First-principles data

At the PBEsol level, a m-HfO₂(010) slab (7.8 Å thin film) shows a nearest-neighbor distance averaged over all atoms of 2.014 Å, a slab thickness between the outermost nuclei of 6.756 Å and a shortest interatomic contact of 1.921 Å.